{"formula": "sapphire (Al2O3)", "case": "Cl-Zn pair (Cl_O–Zn_Al), ground-state structure at each charge state q", "xc": "DD-r2SCAN", "remark": "the supercell may bias an open shell's anisotropy; not checked against measurements", "gradient of formation energy against tensile biaxial strain, (001) plane, charge +1, p-type limit (EF at VBM) [meV/%]": -395, "minimum ∂E_form/∂ε over orientations, uniaxial tension along [100] with lateral relaxation, charge state +1, Fermi level at Ev [meV/%]": -159, "upper limit over orientations of the formation energy vs. tensile strain slope, uniaxial stress along [100], charge +1, Fermi energy at the valence band edge [meV/%]": -118}
{"formula": "(110) face of bare molybdenum", "case": "ordered monolayer of the thiol C6HF5S (R-SH → RS* + ½ H2, R = pentafluorophenyl), molecules packed at 4.09 per nm², 2 to a cell", "xc": "optB88-vdW on rev-vdW-DF2 geometries", "remark": "not checked against measurements; noisy by about 0.05 eV", "φ (uncoated substrate) [eV]": 4.85}
{"formula": "the reaction Ni(dmap)2* → Ni(dmap)* + dmap* on Ni/Si-terminated NiSi(111)", "case": "dmap: 1-dimethylamino-2-propoxide", "xc": "harmonic transition-state theory on rev-vdW-DF2", "remark": "this method missed its lab check on barriers", "log₁₀ of the forward rate constant kf (s⁻¹) at 200 °C": 9.6, "log₁₀ of the forward rate constant kf (s⁻¹) at 300 °C": 10.1, "log₁₀ of the forward rate constant kf (s⁻¹) at 400 °C": 10.5, "300 °C reverse rate constant per site at unit coverages, log10(k/s⁻¹)": 1.7}
{"formula": "otherwise H-saturated Si(110)", "case": "reaction SiH3Cl(g) → SiH2Cl* + H* (dissociative adsorption) at two top atoms that face each other across a trough (bare Si and bare Si), A = 1.25 nm² per surface cell", "xc": "r2SCAN+rVV10", "ΔZPE‡ (transition state minus adsorbed state) [eV]": -0.06, "zero-point energy correction to the transition-state energy relative to the separated reactants [eV]": -0.05, "zero-point vibrational energy (ZPVE) correction to the adsorption energy of the reactant before it reacts [eV]": 0.01, "zero-point correction to ΔE_rxn, from the separated reactants to the product [eV]": 0.05}
{"formula": "Si2N2O (amorphous)", "case": "reaction Si-O + CH3OH → Si-OCH3 + H-O of one molecule with one Si-O bond, for one representative 1.64 Å Si–O bond, attacked Si coordinated by 1 O and 3 N, leaving O by 2 Si, Si–O–Si angle 114°", "xc": "r2SCAN+rVV10", "remark": "a learned potential made the glass", "calculated band gap at Γ of the host cell before the molecule is added [eV]": 3.21, "calculated Γ-point band gap of the supercell in the pre-reaction complex [eV]": 3.31}
{"formula": "OsAl", "sg": "Pm-3m", "case": "I diffusing interstitially, I on the Al sublattice in equilibrium, displaced Al ejected, ambient 1 bar HI plus 1 bar H2, dilute-limit, compound formation neglected", "xc": "RPBE + harmonic transition-state theory on rescaled r2SCAN geometries and vibrations", "remark": "not checked against measurements; the lowest interstitial has a host atom off its site, which may take a high barrier to reach; the small cell strains the interstitial, raising its energy; the small cell strains the saddle, raising its energy; one saddle of the network is mostly a move of host atoms, with an assumed prefactor; reaching this path from the most stable site may cost more", "log10 P (permeability in atoms/m/s, T = 100 °C)": -134.6, "log10 P (permeability in atoms/m/s, T = 400 °C)": -67.3, "log10 P (permeability in atoms/m/s, T = 800 °C)": -36.0}
{"formula": "hydroxylated monoclinic ZrO2(-111), with 4.5 bridging OH per nm²", "case": "reaction O-H* + ZnEt2 → O-ZnEt* + C2H6 (first ligand exchange), 1.33 nm² cell", "xc": "HSE06-D3(BJ)//r2SCAN+rVV10", "remark": "r2SCAN+rVV10 missed its lab check on barriers; a higher saddle may lie on the way; a lower path may exist", "barrier height ΔE‡ referenced to the adsorbed reactant state [eV]": 1.07, "ΔE‡ relative to separated reactants [eV]": -0.63, "reverse barrier height measured from the adsorbed product state [eV]": 1.02, "overall barrier for reaction and desorption, taken as the largest uphill energy difference from any earlier to any later state [eV]": 1.07}
{"formula": "elementary step Si3H8* → SiH3SiHSiH3* + H* on tetragonal MoSi2(112) (Si termination) with C6H6 pre-adsorbed at 1.8 per nm²", "case": "in-plane cell area 1.65 nm²", "xc": "RPBE//rev-vdW-DF2", "remark": "an adsorbed state may be short-lived", "transition-state energy relative to the separately adsorbed products [eV]": 1.51}
{"formula": "anatase cell of 16 TiO2 units with 1 In and 1 P occupying Ti positions", "case": "lowest-energy config. found, stress σ = 0", "xc": "DFT (LDA)", "remark": "the same calculation in r2SCAN+rVV10 missed its lab check; these methods wrongly put other TiO2 phases below rutile", "E − E_rutile [meV per formula unit]": -19.0}
{"formula": "bare, unpassivated (100) TiN", "case": "intact adsorbed WCl5, adsorbed at a surface density of 0.86 × 10¹⁴ per cm²", "xc": "r2SCAN on r2SCAN+rVV10 geometries", "work function after adsorption [eV]": 4.89}
{"formula": "MgO", "sg": "Fm-3m", "case": "Al on Mg's site next to Li on Mg's site, charge 0, atom: Li with 6 O at 2.13 to 2.18 Å, part of the defect", "xc": "PBEsol ΔSCF on r2SCAN geometries", "remark": "such values missed their lab check, which had only other elements", "Li 1s core-level binding energy shift relative to substitutional Li on the Mg site in charge state -1 [eV]": 0.38}
{"formula": "hfac (hexafluoroacetylacetonate) H-loss step Ir(hfac)(CO)2* → Ir(CF3C(O)CC(CF3)O)(CO)2* + H* on Ir(211) precovered with 7.7 NH per nm²", "case": "1.82 nm² cell, hfac: hexafluoroacetylacetonate", "xc": "harmonic transition-state theory on optB88-vdW//rev-vdW-DF2", "remark": "the same calculation in rev-vdW-DF2 missed its lab check on clean surfaces' barriers; the barrier may be far too high, as the path may not begin at the reactant's lowest pose; may be too fast, as any rise to the separated fragments isn't counted", "log10 of the unblocked reaction probability per gas-surface encounter at 300 °C (no blocking by the layer)": -4.1}
{"formula": "HfO2:S in the polar Pca21 orthorhombic phase, 3.12% anion-site substitution", "case": "zero stress, Hf32O62S2 supercell, single domain, axis 1 ∥ long axis, axis 3 ∥ P (fluorite reference)", "xc": "r2SCAN+rVV10", "remark": "not checked against measurements", "e33 [C/m²]": -1.53, "e31 [C/m²]": -1.38, "e32 [C/m²]": -1.49, "e15 [C/m²]": -0.20, "e24 [C/m²]": 0.66}
{"formula": "wurtzite AlN", "sg": "P63mc", "case": "Ge on Al's site next to Ge on Al's site, charge +1, spin 1/2, about Cs symmetry, nucleus: Ge with 4 N at 1.94 to 2.20 Å, part of the defect and with the most spin", "xc": "DFT-HSE06", "remark": "this charge is never the stable one; the isotropic part lacks core polarization", "⁷³Ge hyperfine principal value A1 (ordered by increasing magnitude) [MHz]": -769, "⁷³Ge A-tensor principal component (second largest in magnitude) [MHz]": -771, "principal ⁷³Ge HFCC of greatest magnitude [MHz]": -790}
{"formula": "amorphous InGaZnO_x (In/Ga/Zn molar ratio 3/1/1)", "case": "Zn atom (with a share of the trapped electrons; neighbours O at 1.98, 2.02 and 2.06 Å; nearest metal In at 2.55 Å; 1.66 Å from the defect) at an O vacancy holding one H (charge -1; as H on metal; the missing O was bonded to 2 In and 2 Zn; nearest metals Zn at 1.7 Å, In at 1.9 Å, Zn at 2.2 Å, In at 2.4 Å and Zn at 3.3 Å)", "xc": "LAK on r2SCAN geometries", "remark": "such values missed their lab check; a learned potential made the glass; it may ionize in a larger cell; metals trap two of the electrons, and in HSE06 such forms are almost never as stable as charge +1", "⁶⁷Zn quadrupolar coupling constant C_Q [MHz]": 12.1, "quadrupolar asymmetry parameter ηQ": 0.81}
{"formula": "amorphous InGaZnO_x (In/Ga/Zn molar ratio 1/4/1)", "case": "Ga atom (bonded to 4 O; 2.93 Å from the defect) at interstitial H (charge -1; as H on metal; nearest metals Zn at 1.7 Å, In at 1.8 Å, Ga at 2.8 Å, Ga at 2.9 Å and Ga at 3.4 Å)", "xc": "DFT-r2SCAN", "remark": "not checked against measurements; a learned potential made the glass; usually not the lowest form at this charge; without the cell's charged background, about 0.2 eV higher per unit of positive charge; with the core hole its sign may differ", "initial-state chemical shift of the Ga 1s binding energy from its mean in the defect-free film [eV]": -0.59, "initial-state Ga 1s core-level shift (CLS) from the same atom's binding energy in the pristine structure [eV]": -0.07}
{"formula": "a-Ga-Zn-O (cation ratio Ga:Zn = 1:5)", "case": "Zn atom (neighbours O at 1.92, 1.94, 1.98 and 2.21 Å; nearest metal Zn at 2.82 Å; 5.4 Å from the defect) at an O vacancy holding one H (charge 0; as H on metal; the missing O was bonded to 4 Zn; nearest metals Zn at 1.9 Å, Zn at 2.0 Å, Zn at 2.1 Å, Zn at 2.4 Å and Zn at 3.6 Å)", "xc": "HSE06 on r2SCAN geometries", "remark": "a learned potential made the glass; this form is never the stable one in HSE06", "s-orbital spin population in the atom's PAW sphere [electrons]": 0.002, "α minus β p-electron population in the atom's PAW sphere [electrons]": 0.002, "atomic d spin population ρd within the PAW radius [electrons]": 0.001}
{"formula": "a-In-Zn-O (cation ratio In:Zn = 2:1)", "case": "O atom (bonded to 4 Zn at 1.94 to 2.01 Å), non-defective cell, melt-quench realization 3", "xc": "LAK on r2SCAN geometries", "remark": "such values missed their lab check; a learned potential made the glass", "electric quadrupole coupling constant C_Q of the O-17 nucleus [MHz]": -1.90}
{"formula": "single Hf-for-Ni substitution in the top atomic plane of a ferromagnetic Ni(111) slab", "xc": "r2SCAN+rVV10 on rescaled rev-vdW-DF2 geometries", "remark": "the same calculation in rev-vdW-DF2 missed its lab check on pure metals", "formation energy of substitutional Hf on the Ni site, referenced to solid Hf and ferromagnetic solid Ni [eV]": -1.23, "seg. energy (ref. like site at depth 4.0 Å, negative favors this site) [eV]": -0.45}
{"formula": "reaction Ni(CH2CHCH2)(Cp)* → Ni(cyclo[CCHCHCHCH])(CH2CHCH2)* + H* on Al/Ni-terminated NiAl(110) precovered with 3.0 (Cp) per nm²", "case": "in-plane cell area 1.64 nm²", "xc": "RPBE//rev-vdW-DF2", "remark": "the reactant is unbound in this method, so this means little", "activation energy from the adsorbed reactant [eV]": 2.56}
{"formula": "Si3H8* + I* → SiH3SiH2SiH2* + HI* on NbSi2(10-12) (Si termination, precovered with 5.2 I per nm²)", "case": "in-plane cell area 1.53 nm²", "xc": "RPBE//rev-vdW-DF2", "remark": "an adsorbed state may be short-lived; the barrier may be too high, as the path starts above the reactants' lowest state; the surface itself rearranges", "ΔE‡ from the separately adsorbed reactants [eV]": 1.89}
{"formula": "reaction Al(C2H5)2(hfac)* → Al(C2H5)2* + hfac* on Al/Cu-terminated θ-CuAl2(101)", "case": "hfac: hexafluoroacetylacetonate", "xc": "harmonic transition-state theory on RPBE//rev-vdW-DF2", "remark": "the path may rise further; only an estimate, as no saddle converged; the reactant is unbound in this method, so this means little", "log₁₀ of the forward rate constant kf (s⁻¹) at 200 °C": 2.1, "log₁₀ of the forward rate constant kf (s⁻¹) at 300 °C": 4.0, "log₁₀ of the forward rate constant kf (s⁻¹) at 400 °C": 5.4}
{"formula": "α-cristobalite SiO2(101) with 4.9 single silanols per nm²", "case": "N atom (in ClH2NOV; bonded to 2 H and V; donating an H bond to O) of the adsorbed product of the step O-VOCl2* + NH3 → O-VOCl(NH2)* + HCl (earlier: VOCl3 binds at O-H and loses Cl as HCl), coverage 0.61 per nm²", "xc": "PBEsol ΔSCF on r2SCAN+rVV10 geometries", "remark": "its lab check passed, but had no case like this; the product may have lower forms", "BE(N 1s) relative to E_vac of the surface prior to adsorption (single-line experimental calibration) [eV]": 404.16}
{"formula": "amorphous HfO2 with 6.7 F per nm²", "case": "C atom (bonded to 3 H and C; C-C 1.53 Å) of intact adsorbed Ru(EtCp)2, coverage 0.84 per nm²", "xc": "r2SCAN+rVV10", "remark": "one small patch, and a learned potential made the glass; the surface is metastable, as it has a lower form", "d_C-H [Å]": 1.09, "Δz above the uppermost heavy atom of the adsorbate-free surface [Å]": 0.8}